[PBEsol on r2SCAN+rVV10 geometries] defective BaZrO₃ in the perovskite structure with 1 O vacancy and 1 Zr-site Zn per 8 f.u., lowest-energy configuration found, zero stress, space group Cm, pseudocubic axes with a ≤ b ≤ c (remark: not checked against measurements; its symmetry isn't settled): ⟨Z*_aa⟩ of Zn = 2.91 e, bb component of the Born effective charge tensor averaged over Zn sites = 2.91 e, mean Born effective charge Z*_cc of Zn = 1.56 e, ⟨Z*_aa⟩ of O = -2.85 e, bb component of the Born effective charge tensor averaged over O sites = -2.85 e, mean Born effective charge Z*_cc of O = -2.77 e